Calculated properties

hydroxyl-terminated wurtzite ZnO(0001) with bridging OH at a surface density of 5.6 nm⁻², surface O atom (bonded to H and 2 Zn; accepting an H bond from O; 0.2 Å above the adsorbate-free surface's top heavy atom) beside the adsorbed product of the step O-ZnEt* + H2O2 → O-Zn(OEt)* + H2O (earlier: ZnEt2 binds at O-H and loses Et as C2H6), surface coverage 0.92 nm⁻² by r2SCAN ΔSCF on r2SCAN+rVV10 geometries (remark: its lab check passed, but had no case like this; the slab has an unscreened polarization field; the slab's own field lowers the top's lines by roughly 0.2 eV against the substrate's; the product may have lower forms) → O 1s core ionization energy (relative to the vacuum level of the surface with no adsorbate, calibrated using one experimental peak) 534.52 eV, O 1s core-level shift with respect to the substrate line 1.24 eV, O 1s core-level shift excluding final-state screening, relative to the same line of the substrate 0.18 eV
bare (10-10) surface of AlN, ordered monolayer of the phosphonic acid C12H24F3O3P (R-PO(OH)2 → RPO3H* + H*, R = 12,12,12-trifluorododecyl, H* on a surface anion), areal density 3.24 nm⁻², 1-molecule supercell by BEEF-vdW on rev-vdW-DF2 geometries (remark: not checked against measurements; protons moved, so the layer isn't quite the equation's product) → reaction energy per molecule relative to the uncoated surface and gas-phase molecules (negative = favorable) -7.10 eV
P occupying Ru sites at the coincidence-lattice interface of RuAl(110) against Ti-terminated TiN(111), area per solute 1.64 nm², supercell with 13:21 surface cells, rotation angle 11.3°, in-plane strains in TiN of 1.7% and -1.2% by GGA-PBEsol (remark: not checked against measurements; an idealized interface, with no sites tried inside the TiN; a lower, rearranged form isn't counted) → minimum segregation energy over all sites, relative to a substitutional site in bulk RuAl (negative if bound) -0.77 eV
In dangling bond (back-bonded to two As and one O) near the HfO2/In-terminated InAs(001) interface, 0.2 Å into the InAs from interface 1, the upper cation-terminated (001) face of InAs against HfO2, Fermi level at the VBM of InAs, against H2 molecules by r²SCAN (remark: one site in one model; not checked against measurements) → formation energy starting from the H-saturated site, charge state q = +1 -0.43 eV, formation energy starting from the H-saturated site, charge state q = 0 0.30 eV, formation energy starting from the H-saturated site, charge state q = -1 1.07 eV
Ag_i in amorphous Ni50Zr50, initial guess: largest voids, structure relaxed, mean across sites by RPBE on r2SCAN geometries (remark: not checked against measurements; a learned potential made the glass) → heat of solution relative to bulk Ag 0.49 eV, solution energy at the transition state of the lowest-barrier hop (bulk Ag reference) 1.70 eV
m-HfO2, O vacancy defect neighboring Si on the Hf site, O site in a shell of 3 Hf, mean radius 2.08 Å, charge states +2 and +1 with net moments of 0 μB and 1 μB respectively by r²SCAN (remark: one charge is never the lowest (negative U); such energies were too low in their lab check) → vertical optical transition energy for electron ionization at q = +1 2.50 eV
a-InZnO (In:Zn = 1:5), O atom (neighbours Zn at 1.91 Å (which has 3 O), Zn at 1.93 Å (4 O), Zn at 2.02 Å (4 O), Zn at 2.03 Å (4 O)), sample 4, generated by quenching, no defect introduced, smeared by 1 eV, energy axis anchored to the peak position measured for ZnO by r2SCAN with a full core hole (remark: such values missed their lab check; a learned potential made the glass) → E_onset (O K-edge, σ = 0.25 Mb) 531.96 eV, O K-edge absorption centroid position in the 528–548 eV window 538.75 eV, O K-edge XAS peak position (1st of 2 peaks) 534.6 eV, O K-edge photoabsorption peak location (no. 2 of 2) 538.3 eV
monoclinic Ga2O3, Sn on the Ga site neighboring Li on the Ga site, charge 0, spin 1/2, on the Ga site with 6 O at a mean 2.00 Å and the Ga site with 6 O at a mean 2.00 Å, about C1 symmetry, nucleus: Ga with 4 O at 1.80 to 1.88 Å, 3.31 Å from the atom with the most spin by r2SCAN on HSE06 geometries (remark: the isotropic part lacks core polarization; in a test radical the isotropic part was over 25% off the all-electron value) → ⁶⁹Ga isotropic hyperfine coupling -14.3 MHz, dipolar hyperfine coupling T(⁶⁹Ga) (A∥ = A_iso + 2T) 0.55 MHz
gas-phase dissociative electron attachment e⁻ + SnH(NMe2)2 → Sn(NMe2)2 + H⁻ by CCSD(T)//ωB97X-D3(BJ) (remark: not checked against measurements) → 0 K thermochemical threshold energy 0.39 eV
clean mixed-dimer InP(001)-(2×4) surface, reaction CCl4(g) → CCl3* + Cl* (dissociative adsorption; CCl3 goes to the P atom and Cl to the In atom) at the two atoms of one dimer (bare In and bare P), 2.77 nm² surface cell by r2SCAN+rVV10 → ZPE contribution to the surface reaction barrier Ea, referenced to the adsorbed reactant -0.03 eV, difference in zero-point energy between the transition state and the separated reactants -0.02 eV, change in the pre-reaction adsorption energy on including ZPE 0.01 eV, ΔZPE of reaction (separated reactants → product) 0.01 eV
Mg substituted for one Ta atom 0.9 Å beneath the N-terminated (10-11) surface of ε-TaN by RPBE on rescaled rev-vdW-DF2 geometries (remark: the same calculation in rev-vdW-DF2 missed its lab check on pure metals) → substitutional formation energy E_form (Mg supplied by solid magnesium, Ta removed to solid tantalum) 0.75 eV, segregation energy ΔE_seg referenced to a like site 3.3 Å beneath the surface (negative values favour this site) -1.09 eV
a-GaZnO (Ga:Zn = 2:1), O atom (bonded to 2 Ga and 1 Zn; 2.38 Å from the defect) at interstitial H (charge -1; as a hydroxyl; nearest metals Ga at 2.4 Å, Ga at 2.6 Å, Ga at 2.8 Å, Ga at 2.9 Å and Ga at 3.1 Å) by HSE06 on r2SCAN geometries (remark: such values missed their lab check; a learned potential made the glass; metals trap two of the electrons) → C_Q(¹⁷O) 4.96 MHz